Simulation summary

Within r2SCAN, zinc at the Σ7 (21-30)[0001] symmetric tilt grain boundary in hcp ruthenium (solute coverage of one atom per 0.61 nm²) (remark: this method missed its lab check) is found to have an impurity segregation energy from substitutional solution in bulk ruthenium, energetically most favourable site (negative if bound) of -0.92 eV.

Within r2SCAN+rVV10, the band of the Si-H stretch of SiH bonded to Ge and two Si (one mode per cell) at the reacting site before the step Cl* + H* → HCl(g) (at two bonded surface atoms (Ge-Cl and Ge-H)) on otherwise H-covered Si(110) (1.3 nm² cell) (remark: not checked against measurements; this method's intensities are noisy on Si and Ge, and weak ones by twofold or more) is found to have an out-of-plane IR intensity per cell of 7.2 km/mol.

Within rev-vdW-DF2, the reaction SiCl3CH2CHCH2* → CH2CHCH2* + SiCl3* on Ni-terminated δ-Ni2Si(100) (axes b < a < c) (remark: not checked against measurements) is found to have a surface reaction energy ΔE, each adsorbate in its own cell of -0.70 eV.

Within HSE06, L21 YPd2In (DFT-r2SCAN optimised crystal structure) (remark: the lattice has imaginary phonons at 295 K in one or more functionals) is found to have a product of bulk resistivity and electron mean free path, ρ₀λ, for constant mean free path of 10.4 ×10⁻¹⁶ Ω m².